Simulation summary

clean TiN(100), N atom (in C4H10N; bonded to H and C, and to Ti of the surface) of the adsorbed product of the step SiH2(NHtBu)2 → SiH2(NHtBu)* + NHtBu*, adsorbed at an areal density of 0.86/nm²
functional: r2SCAN+rVV10
remark: the program warned about the relaxation's electronic state; the product may have lower forms
bond length N-H: 1.02 Å
bond length N-C: 1.46 Å
bond length N-Ti (to the surface): 1.97 Å
height above the adsorbate-free surface's top heavy atom: 2.1 Å